Computed values

low-density amorphous InGaZnO₄ (4.75 g/cm³), In atom (bonded to 5 O at 2.03 to 2.32 Å), defect-free quenched configuration #4
functional: HSE06 on r2SCAN geometries
remark: such values missed their lab check, which had only other elements; a learned potential made the glass
nuclear quadrupole interaction constant C_Q(¹¹⁵In): 300 MHz

silanol-terminated SiO₂ (α-cristobalite, (101) face) with 4.9 single ≡Si–OH sites per nm², N atom (in C16H41N4Nb; bonded to 2 C and Nb) of reacted Nb(NtBu)(NEt2)3 (turned into C16H41N4Nb (with H2 from the slab, on O)), coverage = 0.61/nm2
functional: r2SCAN ΔSCF on r2SCAN+rVV10 geometries
remark: not checked against measurements; other products may be lower
core-level N 1s binding-energy shift (relative to N bonded to 2 C and Nb in gaseous Nb(NtBu)(NEt2)3): 1.26 eV
initial-state part of the N 1s shift (relative to N bonded to 2 C and Nb in gaseous Nb(NtBu)(NEt2)3): 1.88 eV
final-state (screening) part of the N 1s shift (relative to N bonded to 2 C and Nb in gaseous Nb(NtBu)(NEt2)3): -0.62 eV